Simulation summary

crystal  symmetry  theory  bulk modulus B [GPa]
MgTaPt2  P4/mmm  r2SCAN meta-GGA  181
SrAuPtSi2  I-4m2  PET-OMAD-S (machine-learned potential)  104
Ti2Nb2Ru  I4/mmm  DFT (PBEsol)  179
Cd2Zn2STe3  P3m1  DFT (PBEsol)  47